Calculated properties

* near-interface oxygen interstitial in SiO₂/4H-SiC(112̄0), 0.8 Å into the amorphous SiO2 from interface 1, bonded to 2 Si at charge +1, bonded to 2 Si at charge -2: HISS (remark: one site in one model; its rebonding leaves an atom further out short of a bond; the defect moves or rebonds away from this site; not converged with the cell's size; its depth differs with its charge; the same calculation in HSE06 missed its lab check) Hubbard U of the defect level, U_eff, with q = -1 as the middle charge state 1.28 eV